Computed values

cubic AlNiRh2 [Fm-3m, no. 225] / PBEsol+DMFT / largest lasting moment of a d shell in the paramagnet 0.548 μB / largest instantaneous moment of a d shell 1.181 μB / mass enhancement of the quasiparticles 1.774
Zn2GaNO2 [Cmc21], (100) surface, 4.8 Å film / vdW-DF3-opt1 / electron affinity 4.09 eV
rhombohedral MoZr2Ti2C5 [R3m, no. 160], neutral C-site vacancy (site 3 of 5), 40-site supercell / PBEsol / density of states within about 0.4 eV of the Fermi level 0.294 states/eV per atom
rhombohedral Zn5Cd2S7 [R3m, no. 160], neutral Cd-site vacancy (site 1 of 2), 42-site supercell, all Δμ = 0 relative to the elemental phases / HSE06 (remark: doubtful: it includes the strain energy of another functional's geometry) / defect formation energy 4.62 eV